HSE run on Sr2ZrTiO6 (space group Fm-3m) (remark: doubtful: it includes the strain energy of another functional's geometry) finished: enthalpy of mixing ΔH_mix from the Pm-3m end members SrTiO3 and SrZrO3 = 0.098 meV/atom
rigid-ion Morse (force field) run on Sr4ZrTi3O12 (space group Im-3m) (remark: doubtful: the cell and its end members may not have kept one structure) finished: enthalpy of mixing ΔH_mix from the Pm-3m end members SrTiO3 and SrZrO3 = 2.156 meV/atom